First-principles data

Ga2O3 in the amorphous state, O atom (bonded to 3 Ga; 3.63 Å from the defect) at an O vacancy holding two H (charge 0; as two H on metals; the missing O was bonded to 3 Ga; nearest metals Ga at 1.9 Å, Ga at 2.2 Å, Ga at 2.6 Å, Ga at 2.7 Å and Ga at 2.9 Å); r²SCAN (remark: not checked against measurements; a learned potential made the glass; with the core hole its sign may differ); initial-state O 1s core-level shift (CLS) from the mean O binding energy in the defect-free film: -0.07 eV; defect-induced initial-state shift in the O 1s binding energy of the same atom: -0.04 eV